Calculated properties

tetragonal Y5Ge2Sb (I4/mcm) was studied in r2SCAN meta-GGA, where its worst-axis resistivity scaling figure of merit ρ0 × λ equals 43.5 ×10⁻¹⁶ Ω m² and its current spin polarization equals 41 %.

Within r²SCAN+rVV10, tetragonal CoRuSe2 (P-4m2) is found to have an ε2 at 3 eV excluding the intraband (Drude) term of 9.8 and an ε2 at 5 eV excluding the intraband (Drude) term of 4.1.

triclinic Pb4Hf2Nb2O13 (P1) was studied in r2SCAN meta-GGA, where its distance to the convex hull equals 0.0 meV/atom, its cohesive energy (E_coh) equals 6.11 eV atom⁻¹, its mass per unit volume equals 8.45 g/cm³ and its formation energy with SOC equals -2.534 eV atom⁻¹.

CsTl2Br4 (Cmcm) was studied in r²SCAN+rVV10, where its L* value equals 46, its CIELAB a* equals 0.00, its colour coordinate b* equals 18 and its C* equals 18.

Within r2SCAN meta-GGA, monoclinic Pd6AuSb2 (C2/m) is found to have a minimum palladium–antimony bond distance d_min of 2.70 Å and a minimum palladium–gold bond distance d_min of 2.77 Å.

Within HSE06 hybrid DFT, triclinic C24H32N6O2S4 (P-1) is found to have a calculated smallest direct gap of 2.73 eV and a calculated Eg (with SOC) of 2.73 eV.

Within r2SCAN meta-GGA, monoclinic Li3Sc2AlS6 (C2/m) is found to have a minimum aluminum–sulfur bond distance d_min of 2.44 Å, a minimum scandium–sulfur bond distance d_min of 2.57 Å and a minimum lithium–sulfur bond distance d_min of 2.59 Å.

rhombohedral Pd2CuAu (R-3m) was studied in r2SCAN meta-GGA, where its electronic density of states N(EF) with SO coupling equals 0.51 per eV per atom.

orthorhombic Rb2SrBr4 (Pbam) was studied in r²SCAN+rVV10 shifted to the HSE06 gap, where its photon energy hν at the 1 per micron onset of direct absorption equals 5.57 eV, its calculated absorption threshold measured from the band-gap energy equals 0.11 eV, its photon energy hν at the 10 per micron onset of direct absorption equals 6.58 eV, its linear absorption coefficient (direct transitions, 589 nm) equals 0.00 per μm and its photovoltaic efficiency limit of a 0.5 μm film from direct optical transitions equals 0.0 %.

Within r2SCAN meta-GGA, trigonal RbTlPtF6 (P312) is found to have a density of states effective mass for electrons of 7.8 m0, a 300 K effective density of conduction-band states NC of 5.4e+20 cm⁻³, an E_CB2 − E_CB1 of 0.06 eV, an effective mass of holes of 12 m0, a hole density-of-states effective mass of 16 m0 and an effective density of states in the valence band at 300 K of 1.7e+21 cm⁻³.

Within r2SCAN meta-GGA, monoclinic Ag6AuIn2 (C2/m) is found to have a L* value of 90, a CIELAB a* of 0.00, a colour coordinate b* of 4 and a C* of 4.

Within r²SCAN+U, monoclinic RbCr3O5 (C2/m) is found to have a minimum chromium–oxygen bond distance d_min of 1.93 Å and a minimum rubidium–oxygen bond distance d_min of 2.78 Å.